Al$_7$InP$_2$As$_6$ (space group Pm) / PET-OMAD-S (machine-learned potential) / volume: 23 Å³ per atom
Y3Rh2AuIn3 (space group P-62m) / DFT-r2SCAN / calculated band gap: 0.0 eV
Sr2Au6Ge (space group Fm-3m), on the lattice of Sr2Au6Sn / DFT-r2SCAN / density of states within about 0.2 eV of the Fermi level: 0.318 states/eV per atom
Y3Co3Ge (space group Cmcm) / MACE-MPA-0 (machine-learned potential) / volume: 19 Å³ per atom
Ti$_4$CdCaO$_8$ (space group Amm2) / GFN1-xTB (tight binding) / volume: 10 Å³ per atom
Au$_2$USi$_2$ (space group P4/nmm) / DFT-HSE06 (remark: not the ground state) / volume: 19 Å³ per atom
MoPd (space group Pm-3m) / optB88-vdW (remark: doubtful: it includes the strain energy of another functional's geometry) / energy of formation: 0.5 eV per atom
K$_2$TeCl$_4$I$_2$ (space group I4/mmm) / DFT-HSE06 (remark: doubtful: it includes the strain energy of another functional's geometry) / energy of formation: -1.1 eV per atom
Cu$_2$SrS$_2$ (space group I4/mmm) / DFT-r2SCAN / hole mass (harmonic mean over directions): 1.537 m_e / shear modulus (Hill average): 28.93 GPa / Young's modulus (Hill average): 77.14 GPa / elastic constant C11: 151.1 GPa / elastic constant C12: 27.94 GPa
InNi$_4$Zr (space group F-43m) / DFT-HSE06 / calculated band gap: 0.0 eV
Pb2Sn2SeS3 (space group I4/mmm) / PET-MAD-S 1.6 (machine-learned potential) / elastic constant C44: 15.48 GPa / Poisson's ratio (Hill average): 0.288 / longitudinal speed of sound in a polycrystal: 3.721 km/s / transverse speed of sound in a polycrystal: 2.030 km/s / elastic Debye temperature: 226.2 K
NbTaPbO$_6$ (space group P-1), P-1 order with 33% unlike pairs / DFT-HSE06 / energy relative to the Cm order: -0.093 meV/atom
MnNd$_2$O$_4$ (space group I4/mmm) / DFT-HSE06 / net moment: 1.3 μB per atom
PtNb2Se6 (space group C2/m) / rev-vdW-DF2 / volume: 22 Å³ per atom
MnBiO4 (space group I41/amd), spins parallel / DFT (LDA) / volume: 14 Å³ per atom
FeRuSr$_2$S$_6$ (space group C2/m) / DFT-PBEsol / density: 4.537 g/cm³ / mean distance to the nearest neighbour: 2.422 Å / lattice constant a: 11.27 Å / lattice constant b: 6.191 Å / lattice constant c: 6.918 Å / β of the conventional cell: 127.3 °